[HSE06+D3] orthorhombic AgCd2InS4 [Pmn2_1, #31]: mean atomic volume = 24 Å^3/atom
[PBEsol] cubic Ti3SbH [Pm-3m, #221]: shear modulus = 58 GPa, modulus of elasticity in tension = 152 GPa
[r²SCAN] rhombohedral Zr6ON [R-3, #148], (0001) surface: γ_surf = 1.9 J m⁻²
[r²SCAN] chalcopyrite GaAlAs2: compression modulus = 74 GPa